Computed values

Q: What does MS2 give for trigonal GaAlP2 [No. 156]?
A: The orientationally averaged effective hole mass (harmonic average) is 0.346 m₀.